HSE06 gives neutral antisite gallium on the aluminum sublattice (Ga_Al) in HfGaAl2 in I4/mmm (36-atom cell, from the pure elements) (remark: doubtful: it includes the strain energy of another functional's geometry) a formation enthalpy of 0.01 eV. r2SCAN predicts that the (100) surface of TiMo3 in Cmmm (9.4 Å film) has a D(E) averaged from about 0.2 eV below to about 0.2 eV above EF of 0.948 states/eV per atom. PET-OMat-S (machine-learned potential) predicts that a neutral silicon monovacancy (V_Si) (next to 2 Ge and 2 Si) in ordered Sn0.125Ge0.25Si0.625 in Pmm2 (32-atom cell, from the pure elements) has a formation enthalpy of 2.90 eV. PET-OMat-S (machine-learned potential) predicts that the (11-20) surface of ScInAl2N4 in P3m1 (8.3 Å film) has a surface energy γ of 1.33 J m⁻². MACE-MPA-0 (machine-learned potential) predicts that Ga4BNP4 in Cm has a ΔEf of -0.26 eV per atom. MACE-MPA-0 (machine-learned potential) gives ordered Hf0.25Ti0.75Au in Fmm2 a GH of 33.26 GPa, a Young's modulus (Voigt–Reuss–Hill average) of 91.93 GPa, a max. Γ phonon freq. (computed cell) of 182.0 cm^-1, an energy relative to the composition-weighted average of TiAu and HfAu in their Pmma forms of 8.704 meV/atom, a Voigt-Reuss-Hill Poisson ratio ν_VRH of 0.382 and a longitudinal sound velocity vl (polycrystalline) of 3.662 km/s. LDA predicts that the (101) surface of Ca5Ag4Zn in P4/mmm (3.6 Å film) has a D(E) averaged from about 0.2 eV below to about 0.2 eV above EF of 0.676 states/eV per atom. HSE06 gives a neutral gallium monovacancy (V_Ga) (site 2 of 3) in InGa3Al2As6 in Pm (48-atom cell) a computed largest energy gap near the Fermi level of 1.273 eV and a computed ε(lowest unoccupied) − ε(highest occupied) of 0.000 eV. optPBE-vdW gives substitutional indium on the lead site (In_Pb) in PbBiO2F in P21/m (1 in 6) a net spin magnetisation per cell of 0.999 μB and a maximum local spin moment of 0.294 μB. PBEsol gives the (001) surface of Ni2Al5 in C2/c (6.6 Å film) a surface energy γ of 1.67 J m⁻². HSE06 gives substitutional tin on the nickel site (Sn_Ni) in B20 NiSi in P213 (1 in 16) a D(E) averaged from about 0.4 eV below to about 0.4 eV above EF of 0.231 states/eV per atom. HSE06 gives the (001) surface of LaFeF6 in Fm-3m (4.3 Å film) a VBM depth below vacuum of 8.19 eV. r2SCAN predicts that the (11-20) surface of ordered Rb0.5K2.5As in P3m1 (14.4 Å film) has a surface energy γ of 0.27 J m⁻². SG4 gives substitutional silicon on the antimony site (Si_Sb) in La2YSb2 in P4/mbm (1 in 16) a D(E) averaged from about 0.4 eV below to about 0.4 eV above EF of 0.896 states/eV per atom. MACE-MPA-0+D3(BJ) (machine-learned potential) gives substitutional lead on the antimony site (Pb_Sb) in Cs3SbTe3 in R3m (1 in 4) a substitution energy E_sub of 0.15 eV. PBEsol predicts that the (11-20) surface of CoPdNi3 in R3m (7.6 Å film) has a D(E) averaged from about 0.2 eV below to about 0.2 eV above EF of 1.441 states/eV per atom, a spin polarization near the Fermi level of -75.59 % and a maximum local spin moment of 1.953 μB. OFR2 predicts that S substituting for Se (site 2 of 3) in Pd3NiSe8 in C2/m (1 in 24) has a D(E) averaged from about 0.4 eV below to about 0.4 eV above EF of 0.409 states/eV per atom. PBEsol predicts that MgLaSi2 in I41/amd has a ΔEf of -0.62 eV per atom. r2SCAN+D3(BJ)-ATM predicts that substitutional selenium on the chlorine site (Se_Cl) in Rb4AuI2Cl in P2/m (1 in 4) has a substitution energy E_sub of 3.25 eV. r2SCAN predicts that a neutral platinum monovacancy (V_Pt) in YRhPt in Imma (36-atom cell) has a D(E) averaged from about 0.4 eV below to about 0.4 eV above EF of 0.701 states/eV per atom. r2SCAN predicts that a neutral gallium monovacancy (V_Ga) (site 1 of 2) in Ga2AlB2As5 in R3m (30-atom cell) has a mean outward relaxation of the nearest neighbours around the defect of -0.283 angstrom and a maximum host-atom displacement of 0.299 angstrom. HSE06 predicts that Mg4Ga2BiSbN8 in Pm (remark: doubtful: it includes the strain energy of another functional's geometry) has an energy relative to the composition-weighted average of Mg2GaSbN4 and Mg2GaBiN4 in their Pmc21 forms of 1.589 meV/atom. TASK gives the (010) surface of WGeAs in C2/m (9.8 Å film) a work function of 4.71 eV. HSE06 gives the (001) surface of V3CrMn in Cmcm (4.0 Å film) a D(E) averaged from about 0.2 eV below to about 0.2 eV above EF of 0.778 states/eV per atom. PBEsol predicts that the (110) surface of SrB6 in Pm-3m (5.9 Å film) has a surface energy γ of 2.97 J m⁻². AM05 predicts that substitutional zirconium on the niobium site (Zr_Nb) in TlNbOF4 in C2 (1 in 4) (remark: doubtful) has a net spin magnetisation per cell of 0.167 μB and a maximum local spin moment of 0.075 μB. PBEsol predicts that the (10-10) surface of LiYCu2P2 in P-3m1 (13.6 Å film) has a work function of 4.64 eV. MACE-MPA-0 (machine-learned potential) gives ZrTaC2 in Pmmn a volume per atom of 12.0 Å³/atom. SOGGA gives YRu2CP in Cmcm a D(E) averaged from about 0.2 eV below to about 0.2 eV above EF of 0.329 states/eV per atom. LDA gives Se substituting for Bi (site 3 of 4) in MgBi4O8 in P1 (1 in 8) (remark: doubtful: it includes the strain energy of another functional's geometry) a substitution energy E_sub of 0.74 eV. PBEsol predicts that Sr2NiF6 in P-3m1 (remark: doubtful) has a me* of 4.19 m₀. PBEsol gives a neutral neptunium monovacancy (V_Np) in NpAl3 in Pm-3m (32-atom cell) (remark: doubtful: the moment doesn't fit the electron count, so bands are partly filled on this k-mesh) a net spin magnetisation per cell of 4.59 μB and a maximum local spin moment of 3.496 μB.